Calculated properties

PW6B95-D3(BJ)//ωB97X-D3(BJ) predicts that the gas-phase ligand exchange SiBr4 + SiH2Cl2 → SiBr3Cl + SiH2BrCl (remark: not checked against measurements) has a reaction enthalpy at 298 K of 0.1 kJ/mol.
r2SCAN-D4//PBE0-D3(BJ) predicts that the gas-phase reaction RuCp2 → RuCp + Cp (remark: not checked against measurements) has a reaction enthalpy at 298 K of 574.5 kJ/mol.
RPBE//PBE0-D3(BJ) gives the gas-phase reaction Al(dmap)Cl2 → Al(CH3N(CH2)CH3)Cl2 + CH3CHO (dmap: 1-dimethylamino-2-propoxide) (remark: not checked against measurements) a reaction enthalpy at 298 K of 193.7 kJ/mol.
CCSD(T)//PBE0-D3(BJ) predicts that the gas-phase reaction CrCp2 + NH3 → CrCp(NH2) + CpH (remark: not checked against measurements; a ground state's spin is unsure; the program warned about an electronic state) has a reaction enthalpy at 298 K of 88.1 kJ/mol.